gas-phase reaction InCl3(CO) → InCl3 + CO by PBE0-D3(BJ) (remark: this method missed its lab check) → bond dissociation enthalpy at 298 K 33.1 kJ/mol, reaction entropy at 298 K and 1 bar 123 J/(mol K)